| compound | space group | case | method | zero-phonon line energy E_ZPL for capture of a hole by the defect with charge 0 [eV] | Franck–Condon shift for hole capture at charge 0 [eV] | mean phonon energy Eph for capture of a hole by the 0 charge state [meV] | lower limit of the Huang-Rhys parameter for hole capture at q = 0 | classical barrier height Eb for nonradiative h⁺ capture at q = 0 [eV] | 300 K emission peak width (FWHM) for capture of a VBM hole by the 0 charge state [eV] |
|---|---|---|---|---|---|---|---|---|---|
| ordered AlSb0.5As0.5 | P-4m2, #115 | P substitutional on Al (PAl), an ordered alloy | r2SCAN+rVV10 with HSE06 band edges | 0.71 | 0.16 | 29 | 5.4 | 0.49 | 0.22 |